DFT results

MnCo5 (Amm2) by GGA-PBEsol (remark: doubtful) => average DOS within approximately ±0.4 eV of the Fermi level 1.319 states/eV per atom, spin polarization near the Fermi level -7.44 %, largest local spin magnetic moment μ_spin 1.407 μ_B
D019 MoIr3, Y substituting for Ir, 1/18 substitution by rVV10 => average DOS within approximately ±0.4 eV of the Fermi level 0.733 states/eV per atom
La8RuIrPt2 (P2/m, no. 10) by GGA-PBEsol => average DOS within approximately ±0.4 eV of the Fermi level 1.038 states/eV per atom
TiPt4Au4 (Cm) by GGA-PBEsol => average DOS within approximately ±0.4 eV of the Fermi level 0.420 states/eV per atom, E_mix (ref. TiPt8 and TiAu8, both I4/mmm) -11.07 meV atom⁻¹
Ti3TaN (Pm-3m), S substituting for N, 1 in 8 by r²SCAN => average DOS within approximately ±0.4 eV of the Fermi level 0.594 states/eV per atom
Sc6Ag5Cu (Immm, no. 71), neutral interstitial O, cell size N_atoms = 24 by r²SCAN => average DOS within approximately ±0.4 eV of the Fermi level 0.718 states/eV per atom
PdCu2 (I4/mmm, no. 139), neutral interstitial H, cell size N_atoms = 27 by HSEsol => average DOS within approximately ±0.4 eV of the Fermi level 0.185 states/eV per atom
Ti2NbMo3N6 (R3), Zr substituting for Ti (site 1 of 2), 1 in 8 by GGA-PBEsol => average DOS within approximately ±0.4 eV of the Fermi level 0.344 states/eV per atom
AgIn4SbSe8 (R3m, no. 160), neutral Se vacancy (next to 3 In and 1 Sb), cell size N_atoms = 28 by r2SCAN+SOC => average DOS within approximately ±0.4 eV of the Fermi level 0.050 states/eV per atom
YAuAgIn (Imm2) by HSE => average DOS within approximately ±0.4 eV of the Fermi level 0.303 states/eV per atom
Ca2CuN2 (I4/mmm), neutral Ca vacancy, 25-atom cell by GGA-PBEsol => average DOS within approximately ±0.4 eV of the Fermi level 0.658 states/eV per atom
IrCoZn6 (Pmm2, no. 25) by HSE12s => average DOS within approximately ±0.4 eV of the Fermi level 0.322 states/eV per atom
Ru2RhPt (P4mm, no. 99), neutral Pt-on-Rh antisite, cell size N_atoms = 32 by SG4 => average DOS within approximately ±0.4 eV of the Fermi level 1.068 states/eV per atom
Pt2AuCu5 (I4/mmm), neutral Pt vacancy, 32-atom cell by TM => average DOS within approximately ±0.4 eV of the Fermi level 0.401 states/eV per atom
Hf2ZrNi2Si3 (C2/m, no. 12), Ga substituting for Si (next to 1 Hf, 3 Ni, 1 Si and 4 Zr), doped with 8.33% gallium by GGA-PBEsol => average DOS within approximately ±0.4 eV of the Fermi level 0.564 states/eV per atom
ZrTiSe4 (P2/m) by rev-vdW-DF2 => average DOS within approximately ±0.4 eV of the Fermi level 0.292 states/eV per atom
ScCoTiSi2 (C2/m, no. 12), Mn substituting for Co, 1/6 substitution by TM => average DOS within approximately ±0.4 eV of the Fermi level 0.650 states/eV per atom
Sc5RhPd4 (P4/mmm, no. 123), neutral Sc-on-Pd antisite (14-fold site), cell size N_atoms = 40 by r²SCAN => average DOS within approximately ±0.4 eV of the Fermi level 0.685 states/eV per atom
La8As3PS4 (R-3m, no. 166) by HISS => average DOS within approximately ±0.4 eV of the Fermi level 0.303 states/eV per atom
B2 CoFe, Sc substituting for Co, doped with 3.7% scandium by vdW-DF2 => average DOS within approximately ±0.4 eV of the Fermi level 0.961 states/eV per atom, spin polarization near the Fermi level -67.62 %, total spin moment per cell 116 μ_B, largest local spin magnetic moment μ_spin 2.752 μ_B
TiMo3S2Se6 (Cm), As substituting for S (next to 3 Mo), 1 in 4 by BEEF-vdW => average DOS within approximately ±0.4 eV of the Fermi level 0.470 states/eV per atom
URhAl (P-62m, no. 189), Ni substituting for Rh (next to 6 Al and 3 U), 1/9 substitution by DFT-LDA => average DOS within approximately ±0.4 eV of the Fermi level 1.852 states/eV per atom, spin polarization near the Fermi level 48.76 %, total spin moment per cell 14.47 μ_B, largest local spin magnetic moment μ_spin 1.447 μ_B
NiAu4Cu3Sn4 (Pmmm), neutral Sn interstitial, 24-atom cell by r2SCAN+SOC => average DOS within approximately ±0.4 eV of the Fermi level 0.355 states/eV per atom
La2AgGa10 (C2/m, no. 12) by HSE => average DOS within approximately ±0.4 eV of the Fermi level 0.235 states/eV per atom
W4Mo4CoNi (P1, no. 1) by r²SCAN => average DOS within approximately ±0.4 eV of the Fermi level 0.827 states/eV per atom, spin polarization near the Fermi level 3.42 %, largest local spin magnetic moment μ_spin 1.820 μ_B, E_mix (ref. W2Mo2Co and W2Mo2Ni, both Cm) 0.184 meV atom⁻¹
Mg4CoRh3Si2 (Amm2, no. 38) by GGA-PBEsol => average DOS within approximately ±0.4 eV of the Fermi level 0.457 states/eV per atom, E_mix (ref. Mg2Co2Si and Mg2Rh2Si, both P4/mbm) 7.216 meV atom⁻¹
YScPd4Sn2 (R-3m, no. 166), Al substituting for Sn, 1/8 substitution by SCAN+rVV10 => average DOS within approximately ±0.4 eV of the Fermi level 0.456 states/eV per atom
CaMg8Al4 (C2/m) by r2SCAN-L => average DOS within approximately ±0.4 eV of the Fermi level 0.395 states/eV per atom
RbCuF3 (Cmmm, no. 65), Na substituting for Rb, 1/6 substitution by r²SCAN => average DOS within approximately ±0.4 eV of the Fermi level 0.304 states/eV per atom
ScCuGe (P31m) by GGA-PBEsol => average DOS within approximately ±0.4 eV of the Fermi level 0.228 states/eV per atom
Hf5S8 (R-3m, no. 166), Cl substituting for S (3-fold site), 1/16 substitution by MS-PBEl => average DOS within approximately ±0.4 eV of the Fermi level 0.326 states/eV per atom
γ2-Mn5Al8 (R3m), Nb substituting for Mn (next to 7 Al and 5 Mn), 1 in 10 by r²SCAN (remark: doubtful) => average DOS within approximately ±0.4 eV of the Fermi level 0.541 states/eV per atom, spin polarization near the Fermi level -22.73 %, total spin moment per cell 19.16 μ_B, largest local spin magnetic moment μ_spin 3.440 μ_B